When gaseous Sn(OtBu)4 (name: tetrakis(tert-butoxo)tin) is calculated with r2SCAN-D4//ωB97X-D3(BJ) (remark: not checked against measurements), the VIE is 8.33 eV, the adiabatic IP (cation undergoes rearrangement) is 8.02 eV, the adiabatic electron affinity is 1.12 eV and the anion VDE is 2.32 eV.

We ran PBE0-D3(BJ)//ωB97X-D3(BJ) on gaseous GeH(OMe)3 (name: trimethoxygermane) (remark: not checked against measurements) and found that its VIE is 9.79 eV and its adiabatic ionization energy (AIE) is 9.29 eV.

We ran r2SCAN-D4//ωB97X-D3(BJ) on gaseous InH(OtBu) (name: (tert-butoxo)hydridoindium) (remark: not checked against measurements) and found that its VIE is 7.58 eV, its adiabatic ionization energy (AIE) is 6.73 eV, its EA_vert is 1.23 eV, its adiabatic electron affinity is 1.74 eV and its anion VDE is 2.14 eV.

We ran B2GP-PLYP-D3(BJ)//ωB97X-D3(BJ) on gaseous AsPhCl2 (name: dichloro(phenyl)arsine) (remark: not checked against measurements) and found that its VIE is 9.55 eV, its adiabatic ionization energy (AIE) is 9.00 eV, its EA_vert is 0.12 eV, its adiabatic electron affinity is 1.53 eV and its anion VDE is 3.41 eV.

When gaseous WOCl4(OMe2) (name: tetrachloro(dimethyl ether)oxotungsten) is calculated with r2SCAN-D4//ωB97X-D3(BJ) (remark: not checked against measurements), the VIE is 9.89 eV, the adiabatic ionization energy (AIE) is 9.63 eV, the EA_vert is 2.77 eV, the adiabatic electron affinity is 3.04 eV and the anion VDE is 3.21 eV.

We ran ωB97M-V//ωB97X-D3(BJ) on gaseous Hf(NH2)(NMe2) (name: amido(dimethylamido)hafnium) (remark: not checked against measurements) and found that its VIE is 6.33 eV and its adiabatic ionization energy (AIE) is 6.12 eV.

When gaseous CaS (name: calcium monosulfide) is calculated with ωB97M-V//ωB97X-D3(BJ) (remark: not checked against measurements), the VIE is 6.81 eV, the adiabatic ionization energy (AIE) is 6.60 eV, the EA_vert is 1.20 eV, the adiabatic electron affinity is 1.31 eV and the anion VDE is 1.34 eV.

When gaseous Zr(NMe2)(OH)3 (name: (dimethylamido)trihydroxozirconium) is calculated with B2GP-PLYP-D3(BJ)//ωB97X-D3(BJ) (remark: not checked against measurements), the VIE is 8.04 eV and the adiabatic ionization energy (AIE) is 7.36 eV.

When gaseous NiI(NH2) (name: amidoiodonickel) is calculated with B2GP-PLYP-D3(BJ)//ωB97X-D3(BJ) (remark: not checked against measurements), the VIE is 9.11 eV and the adiabatic electron affinity is 2.77 eV.

We ran B2GP-PLYP-D3(BJ)//ωB97X-D3(BJ) on gaseous Mo(NMe2) (name: (dimethylamido)molybdenum) (remark: not checked against measurements; spin-contaminated) and found that its VIE is 6.26 eV, its adiabatic electron affinity is 0.51 eV and its anion VDE is 0.52 eV.

When gaseous VCl4 (name: vanadium tetrachloride) is calculated with r2SCAN-D4//ωB97X-D3(BJ) (remark: not checked against measurements), the VIE is 8.86 eV, the adiabatic ionization energy (AIE) is 8.80 eV, the EA_vert is 3.09 eV, the adiabatic electron affinity is 3.58 eV and the anion VDE is 3.89 eV.

We ran PBE0-D3(BJ)//ωB97X-D3(BJ) on gaseous SiF3(NCO) (name: trifluoro(isocyanato)silane) (remark: not checked against measurements) and found that its VIE is 12.35 eV, its adiabatic ionization energy (AIE) is 11.82 eV, its adiabatic electron affinity is 0.30 eV and its anion VDE is 2.27 eV.